Relaxed structures from a DFT study of Sn on Ga's site at the Ga core of the 90° Shockley partial in GaAs (F-43m)

They can include metastable forms and reference structures, such as a clean host or a free molecule. Learned potentials proposed many of the starting structures, and made any amorphous part.

The defect in the dipole's cell (As288Ga287Sn, charge +1), relaxed in r2SCAN:
576
Lattice="19.6274 -19.6999 0.0151 21.968 19.6999 -0.0305 0 0 16.0337" pbc="T T T"
As 20.426 -16.824 0.01
Ga 22.714 -15.991 0.014
As 15.679 -13.531 0.01
As 22.62 -13.536 0.008
Ga 18 -12.709 0.012
Ga 24.899 -12.674 0.004
As 10.981 -10.254 0.022
As 17.969 -10.249 0.008
Ga 20.289 -9.433 0.006
As 20.325 -6.974 0.006
As 27.201 -6.989 0
Ga 22.642 -6.151 0.003
Ga 29.505 -6.201 0.019
Ga 8.591 -6.132 0.018
Ga 15.706 -6.143 0
As 8.496 -3.673 0.02
As 22.766 -3.692 0.001
As 29.562 -3.744 0.012
Ga 3.804 -2.869 0.016
Ga 18.197 -2.868 0
Ga 25.085 -2.862 -0.007
As 18.542 -0.424 0.002
Ga 1.093 0.417 0.021
As 35.444 2.826 0.004
As 21.147 2.872 -0.003
As 14.373 3.002 0.003
Ga 23.478 3.709 -0.006
Ga 37.755 3.712 -0.012
Ga 16.658 3.755 0.004
As 30.603 6.105 0.031
As 16.715 6.188 0.007
As 23.585 6.163 -0.002
Ga 19.01 6.993 -0.001
Ga 25.914 6.975 0.002
Ga 32.939 6.957 0
As 12.134 9.414 -0.012
As 19.025 9.438 0.003
As 25.947 9.436 -0.001
Ga 14.431 10.207 0.027
Ga 21.322 10.265 -0.006
Ga 28.272 10.255 0.011
As 21.28 12.719 -0.01
As 28.242 12.72 -0.005
Ga 16.687 13.464 -0.009
Ga 23.582 13.541 -0.012
As 23.469 15.997 -0.022
Ga 18.846 16.798 -0.02
As 3.435 -0.418 0.082
Ga 7.859 0.416 0.082
Ga 30.588 3.619 0.086
As 14.403 12.644 0.069
Ga 31.871 -3.017 0.216
Ga 13.899 0.621 0.27
As 32.429 -0.627 0.725
Ga 11.673 0.625 1.343
As 34.721 -0.617 1.741
Ga 12.18 -6.065 1.947
As 12.251 -3.581 1.863
As 28.792 -0.475 1.949
Ga 24.332 0.428 1.932
As 10.977 2.938 1.913
As 16.979 -16.816 2.011
Ga 19.282 -15.983 2.016
As 19.168 -13.532 2.012
As 26.043 -13.501 1.99
Ga 14.471 -12.745 2.016
Ga 21.472 -12.712 2.011
As 14.467 -10.263 2.01
As 21.439 -10.258 2.007
As 28.304 -10.251 1.991
Ga 30.615 -9.507 2.003
Ga 9.817 -9.394 2.03
Ga 16.802 -9.433 2.014
Ga 23.739 -9.431 2.008
As 30.605 -7.08 2.008
As 16.842 -6.965 2.019
As 23.769 -6.98 2.005
As 9.828 -6.901 2.018
Ga 19.179 -6.152 2.012
Ga 26.073 -6.173 2.001
As 5.019 -3.673 2.027
As 19.309 -3.692 2.016
As 26.167 -3.717 1.998
Ga 35.104 -3.036 2.008
Ga 21.647 -2.857 2.001
Ga 28.47 -2.932 2.013
Ga 14.695 -2.809 1.979
As 21.978 -0.409 1.984
Ga 17.51 0.414 2.031
Ga 39.266 0.432 1.971
As 4.232 2.875 2.001
As 17.726 2.87 2.007
As 24.641 2.874 1.987
Ga 34.154 3.574 2.008
Ga 20.029 3.701 2.005
Ga 27.012 3.671 1.998
Ga 6.482 3.761 1.972
Ga 13.221 3.831 1.976
As 27.09 6.139 2.001
As 34.101 6.074 1.995
As 13.275 6.245 2.005
As 20.132 6.155 2.004
Ga 29.437 6.943 2.041
Ga 8.698 7.021 1.954
Ga 15.581 6.988 2.012
Ga 22.439 6.988 2.003
As 15.583 9.422 2.026
As 22.473 9.445 2.001
As 29.463 9.43 2.015
Ga 17.873 10.242 2.008
Ga 24.787 10.27 2.002
As 17.831 12.688 2.007
As 24.759 12.731 1.996
Ga 20.115 13.523 1.996
Ga 27.076 13.565 2.002
As 20.002 15.976 1.983
Ga 22.28 16.816 1.981
As 21.952 19.272 1.986
Ga 32.89 -6.303 2.116
Ga 7.337 -2.799 2.068
As 15.218 -0.398 2.059
Ga 4.626 0.427 2.071
As 31.709 2.772 2.138
As 32.853 -3.872 2.24
As 7.006 -0.345 2.216
Ga 31.035 0.397 2.455
As 11.771 -0.367 3.65
Ga 11.188 -2.756 3.915
As 38.07 -0.43 3.913
Ga 27.648 0.406 3.903
Ga 35.688 0.415 3.879
Ga 9.855 3.811 3.938
As 9.847 6.239 3.945
As 20.435 -16.823 4.018
Ga 22.724 -15.991 4.023
As 15.676 -13.543 4.015
As 22.615 -13.542 4.015
Ga 17.998 -12.717 4.014
Ga 24.905 -12.718 4.01
As 10.982 -10.263 4.027
As 17.971 -10.259 4.013
As 24.864 -10.273 4.009
Ga 27.158 -9.475 4.001
Ga 13.306 -9.392 4.006
Ga 20.29 -9.44 4.011
As 20.328 -6.983 4.01
As 27.157 -7.043 4.006
As 13.327 -6.903 3.986
Ga 29.467 -6.334 4.012
Ga 22.641 -6.153 4.007
Ga 15.683 -6.111 4.02
Ga 8.671 -6.006 4.027
As 29.46 -3.919 4.001
As 36.234 -3.769 4.032
As 22.762 -3.698 4.003
As 15.783 -3.644 4.03
As 8.698 -3.495 4.031
Ga 3.778 -2.879 4.019
Ga 25.076 -2.874 3.998
Ga 18.167 -2.848 4.017
As 3.431 -0.424 4.022
As 25.35 -0.422 3.973
Ga 1.116 0.423 3.996
Ga 14.07 0.4 4.05
Ga 20.881 0.423 4.021
As 28.151 2.829 4.025
As 14.292 2.872 3.959
As 21.161 2.873 4.004
As 35.414 2.857 3.996
As 7.574 3 3.992
Ga 16.588 3.687 4.003
Ga 23.492 3.705 3.996
Ga 37.752 3.7 3.978
As 16.685 6.14 4.013
As 23.599 6.166 4.001
Ga 32.941 6.943 4.008
Ga 12.138 7.022 4.006
Ga 18.985 6.963 4.006
Ga 25.929 6.988 4.002
As 12.129 9.447 4.011
As 19.012 9.414 4.007
As 25.97 9.458 4.001
Ga 14.44 10.195 4.039
Ga 21.309 10.25 4.005
Ga 28.301 10.299 4.01
As 21.27 12.705 4
As 28.305 12.784 3.999
Ga 16.687 13.481 4.019
Ga 23.57 13.531 3.997
As 23.451 15.985 3.987
Ga 18.848 16.818 3.98
As 18.532 -0.406 4.073
Ga 30.571 3.611 4.133
As 30.597 6.097 4.073
As 14.422 12.623 4.079
Ga 31.669 -3.044 4.244
Ga 8.067 0.612 4.288
As 31.154 -0.64 4.772
Ga 10.308 0.601 5.32
As 28.852 -0.623 5.762
As 34.775 -0.481 5.927
Ga 39.242 0.42 5.928
As 10.944 2.921 5.91
As 16.956 -16.824 6.016
Ga 19.267 -15.994 6.02
As 19.158 -13.54 6.022
As 26.042 -13.501 6.026
Ga 14.509 -12.704 6.019
Ga 21.465 -12.72 6.02
As 21.429 -10.266 6.018
As 28.308 -10.258 6.003
As 14.487 -10.237 6.005
Ga 30.609 -9.482 6.031
Ga 9.818 -9.397 6.029
Ga 16.817 -9.424 6.015
Ga 23.73 -9.442 6.01
As 30.603 -7.053 6.039
As 16.856 -6.965 6.009
As 23.755 -6.993 6.013
As 9.828 -6.904 6.027
Ga 19.19 -6.152 6.013
Ga 26.058 -6.201 6.011
Ga 12.175 -6.057 6.007
As 26.127 -3.756 6.011
As 4.996 -3.701 6.013
As 19.321 -3.697 6.008
As 12.232 -3.568 6.004
Ga 28.426 -3.027 5.986
Ga 21.656 -2.863 6.009
Ga 35.077 -2.945 6.018
Ga 7.3 -2.812 6.011
As 21.994 -0.417 6.016
Ga 24.311 0.439 5.997
As 4.23 2.879 6.013
As 17.703 2.867 6.011
As 24.625 2.884 6.009
Ga 13.235 3.717 5.969
Ga 20.021 3.69 6.004
Ga 26.98 3.699 6.002
Ga 34.234 3.69 6.038
Ga 6.492 3.761 6.017
As 20.127 6.148 6.009
As 13.259 6.164 5.991
As 27.079 6.16 6.014
As 34.155 6.152 6.011
Ga 8.706 7.006 5.965
Ga 15.558 6.961 6.018
Ga 22.438 6.977 6.005
Ga 29.422 6.972 6.049
As 15.575 9.401 6.039
As 22.47 9.435 6.007
As 29.457 9.449 6.022
Ga 17.87 10.221 6.012
Ga 24.784 10.256 6.005
As 17.838 12.666 6.01
As 24.75 12.715 5.999
Ga 20.115 13.528 6.002
Ga 27.064 13.544 5.996
As 20.002 15.986 5.989
Ga 22.283 16.825 5.989
As 21.965 19.284 5.964
Ga 32.898 -6.291 6.093
Ga 14.645 -2.783 6.055
As 6.744 -0.401 6.088
Ga 4.463 0.418 6.053
Ga 17.342 0.422 6.07
As 32.866 -3.858 6.173
As 14.95 -0.334 6.193
As 31.908 2.824 6.152
Ga 32.55 0.442 6.461
As 10.192 -0.395 7.625
Ga 10.812 -2.784 7.907
As 25.51 -0.421 7.939
Ga 27.902 0.418 7.898
Ga 35.927 0.391 7.883
Ga 9.873 3.776 7.924
As 20.425 -16.824 8.026
Ga 22.714 -15.992 8.023
As 15.679 -13.531 8.027
As 22.619 -13.536 8.024
Ga 18 -12.708 8.028
Ga 24.9 -12.675 8.014
As 10.981 -10.254 8.037
As 17.969 -10.249 8.025
As 24.877 -10.233 8.016
Ga 13.316 -9.422 8.013
Ga 20.288 -9.433 8.023
Ga 27.18 -9.433 8.004
As 20.325 -6.974 8.023
As 27.2 -6.987 8.016
As 13.359 -6.95 7.986
Ga 22.642 -6.151 8.02
Ga 29.504 -6.2 8.036
Ga 8.594 -6.124 8.031
Ga 15.707 -6.143 8.016
As 36.226 -3.796 8.005
As 8.501 -3.665 8.027
As 15.837 -3.686 8.009
As 22.766 -3.691 8.018
As 29.562 -3.744 8.029
Ga 3.803 -2.869 8.028
Ga 18.198 -2.868 8.016
Ga 25.085 -2.862 8.01
As 18.547 -0.425 8.015
As 38.222 -0.437 7.966
Ga 1.091 0.417 8.035
Ga 20.866 0.424 8
As 35.444 2.826 8.021
As 7.63 2.885 7.997
As 21.148 2.872 8.012
As 28.188 2.857 7.983
As 14.368 3.008 8.005
Ga 23.478 3.709 8.01
Ga 37.755 3.711 8.005
Ga 16.653 3.756 8.015
As 30.603 6.105 8.048
As 9.842 6.207 7.962
As 16.715 6.189 8.022
As 23.585 6.164 8.015
Ga 12.14 6.983 7.991
Ga 19.009 6.993 8.015
Ga 25.914 6.976 8.019
Ga 32.939 6.957 8.016
As 12.134 9.412 8.004
As 19.025 9.438 8.019
As 25.948 9.437 8.015
Ga 14.43 10.205 8.043
Ga 21.321 10.264 8.011
Ga 28.273 10.258 8.027
As 21.279 12.719 8.007
As 28.245 12.723 8.01
Ga 16.687 13.463 8.008
Ga 23.581 13.541 8.004
As 23.468 15.997 7.994
Ga 18.846 16.798 7.997
As 3.432 -0.419 8.085
Ga 7.909 0.411 8.055
Ga 30.588 3.62 8.102
As 14.403 12.643 8.085
Ga 31.871 -3.017 8.233
Ga 13.919 0.625 8.272
As 32.428 -0.627 8.742
Ga 11.66 0.621 9.263
As 34.721 -0.617 9.758
As 12.248 -3.587 9.854
Ga 24.332 0.428 9.949
As 10.978 2.926 9.908
As 16.979 -16.816 10.028
Ga 19.282 -15.983 10.032
As 19.168 -13.532 10.029
As 26.041 -13.5 10.004
Ga 14.471 -12.745 10.033
Ga 21.472 -12.712 10.026
As 14.467 -10.263 10.026
As 21.438 -10.258 10.024
As 28.304 -10.252 10.004
Ga 30.615 -9.507 10.017
Ga 9.817 -9.395 10.046
Ga 16.802 -9.434 10.031
Ga 23.739 -9.431 10.023
As 30.605 -7.081 10.025
As 16.842 -6.965 10.035
As 23.769 -6.98 10.022
As 9.828 -6.902 10.03
Ga 19.179 -6.152 10.029
Ga 26.073 -6.173 10.018
Ga 12.181 -6.07 9.955
As 5.017 -3.676 10.042
As 19.31 -3.692 10.033
As 26.167 -3.717 10.015
Ga 35.104 -3.037 10.025
Ga 21.647 -2.857 10.019
Ga 28.47 -2.932 10.03
Ga 14.695 -2.816 9.993
As 28.792 -0.475 9.966
As 21.978 -0.409 10.001
Ga 17.521 0.415 10.044
Ga 39.266 0.431 9.988
As 4.228 2.875 10.014
As 17.726 2.871 10.019
As 24.641 2.874 10.004
Ga 34.154 3.574 10.025
Ga 20.03 3.702 10.02
Ga 27.012 3.671 10.014
Ga 6.477 3.762 9.961
Ga 13.22 3.827 9.981
As 27.09 6.139 10.017
As 34.101 6.074 10.012
As 13.274 6.242 10.017
As 20.132 6.156 10.019
Ga 8.697 7.021 9.953
Ga 15.58 6.987 10.026
Ga 22.44 6.988 10.019
As 15.582 9.421 10.042
As 22.473 9.445 10.018
As 29.463 9.43 10.031
Ga 17.873 10.241 10.025
Ga 24.787 10.269 10.018
As 17.831 12.687 10.024
As 24.758 12.73 10.012
Ga 20.115 13.523 10.013
Ga 27.075 13.562 10.016
As 20.002 15.976 10
Ga 22.28 16.816 9.997
As 21.952 19.272 10.002
Ga 32.89 -6.303 10.132
Ga 7.339 -2.816 10.072
As 15.23 -0.402 10.065
Ga 4.611 0.426 10.07
Ga 29.437 6.942 10.058
As 6.994 -0.36 10.174
As 31.709 2.772 10.155
As 32.853 -3.873 10.257
Ga 31.035 0.397 10.471
As 11.846 -0.44 11.566
Ga 11.188 -2.816 11.92
As 38.071 -0.43 11.931
Ga 27.648 0.406 11.92
Ga 35.688 0.415 11.896
Ga 9.854 3.831 11.91
As 20.435 -16.823 12.035
Ga 22.723 -15.989 12.037
As 15.676 -13.543 12.032
As 22.615 -13.541 12.031
Ga 17.998 -12.717 12.031
Ga 24.903 -12.717 12.023
As 10.982 -10.264 12.043
As 17.971 -10.259 12.03
As 24.864 -10.273 12.025
Ga 27.158 -9.476 12.015
Ga 13.306 -9.393 12.022
Ga 20.29 -9.44 12.028
As 20.329 -6.983 12.027
As 27.158 -7.044 12.022
As 13.326 -6.903 11.999
Ga 29.467 -6.334 12.028
Ga 22.641 -6.153 12.024
Ga 15.683 -6.113 12.037
Ga 8.67 -6.019 12.043
As 29.46 -3.919 12.018
As 36.235 -3.769 12.048
As 22.762 -3.698 12.02
As 15.784 -3.644 12.046
As 8.692 -3.504 12.043
Ga 3.779 -2.881 12.035
Ga 25.076 -2.875 12.015
Ga 18.168 -2.848 12.034
As 3.434 -0.425 12.034
As 25.35 -0.422 11.99
Ga 1.116 0.422 12.012
Ga 20.881 0.423 12.039
As 28.151 2.829 12.042
As 14.299 2.878 11.968
As 21.16 2.873 12.02
As 35.414 2.858 12.013
As 7.565 3.032 12.007
Ga 16.599 3.69 12.018
Ga 23.492 3.704 12.013
Ga 37.752 3.7 11.995
As 16.687 6.142 12.029
As 23.599 6.165 12.017
As 9.842 6.253 11.953
Ga 32.941 6.943 12.025
Ga 12.141 7.022 12.016
Ga 18.987 6.964 12.022
Ga 25.928 6.987 12.019
As 12.129 9.446 12.026
As 19.013 9.415 12.024
As 25.97 9.457 12.018
Ga 21.31 10.251 12.022
Ga 28.3 10.296 12.027
As 21.27 12.706 12.017
As 28.303 12.781 12.015
Ga 16.688 13.481 12.036
Ga 23.571 13.53 12.013
As 23.452 15.985 12.003
Ga 18.848 16.818 11.997
As 18.53 -0.405 12.092
Ga 14.113 0.41 12.061
Ga 30.571 3.611 12.15
As 30.597 6.097 12.09
Ga 14.44 10.195 12.054
As 14.421 12.623 12.096
Ga 31.669 -3.045 12.26
Ga 7.882 0.633 12.254
As 31.154 -0.64 12.788
Sn 10.294 0.585 13.352
As 28.852 -0.623 13.779
As 34.775 -0.481 13.944
Ga 39.243 0.42 13.945
As 10.96 3.049 13.933
As 16.957 -16.824 14.033
Ga 19.267 -15.994 14.037
As 19.158 -13.54 14.039
As 26.039 -13.495 14.044
Ga 14.508 -12.703 14.036
Ga 21.465 -12.72 14.038
As 21.43 -10.266 14.035
As 28.308 -10.257 14.019
As 14.486 -10.236 14.023
Ga 30.61 -9.482 14.047
Ga 9.818 -9.401 14.047
Ga 16.817 -9.425 14.032
Ga 23.731 -9.442 14.028
As 16.856 -6.965 14.026
As 23.755 -6.993 14.03
As 9.827 -6.908 14.046
Ga 19.19 -6.152 14.03
Ga 26.059 -6.203 14.028
Ga 12.176 -6.069 14.026
As 26.128 -3.757 14.028
As 4.994 -3.703 14.032
As 19.321 -3.697 14.025
As 12.235 -3.575 14.023
Ga 28.426 -3.027 14.003
Ga 21.657 -2.863 14.026
Ga 35.077 -2.945 14.035
Ga 7.303 -2.832 14.03
As 21.993 -0.417 14.034
Ga 24.311 0.439 14.015
As 4.225 2.88 14.032
As 17.704 2.867 14.03
As 24.624 2.884 14.026
Ga 13.293 3.738 13.993
Ga 20.022 3.69 14.022
Ga 26.979 3.699 14.019
Ga 6.481 3.771 14.047
As 20.127 6.148 14.026
As 13.265 6.179 14.009
As 27.079 6.159 14.031
As 34.155 6.152 14.028
Ga 8.704 7.007 13.983
Ga 15.567 6.968 14.035
Ga 22.438 6.977 14.021
As 22.47 9.435 14.023
As 29.457 9.447 14.039
Ga 17.873 10.223 14.029
Ga 24.785 10.255 14.022
As 17.839 12.668 14.027
As 24.749 12.715 14.016
Ga 20.116 13.529 14.019
Ga 27.065 13.54 14.014
As 20.003 15.987 14.006
Ga 22.284 16.825 14.006
As 21.968 19.285 13.982
As 30.603 -7.054 14.056
Ga 32.898 -6.292 14.11
Ga 14.652 -2.784 14.072
As 6.728 -0.413 14.126
Ga 4.443 0.419 14.076
Ga 17.341 0.423 14.091
Ga 34.234 3.69 14.055
Ga 29.422 6.97 14.066
As 15.578 9.406 14.056
As 32.866 -3.858 14.19
As 14.942 -0.333 14.218
As 31.908 2.824 14.169
Ga 32.55 0.442 14.477
As 10.16 -0.438 15.792
Ga 10.824 -2.842 15.945
Ga 27.902 0.418 15.914
Ga 35.927 0.391 15.899
As 24.877 -10.233 16.034
Ga 13.315 -9.421 16.032
Ga 27.18 -9.435 16.024
As 13.357 -6.947 16.009
As 36.226 -3.795 16.022
As 15.836 -3.686 16.029
As 25.51 -0.421 15.955
As 38.222 -0.437 15.982
Ga 20.863 0.424 16.018
As 7.624 2.891 16.021
As 28.188 2.857 16
Ga 9.859 3.796 15.988
As 9.84 6.222 15.986
Ga 12.144 6.986 16.015
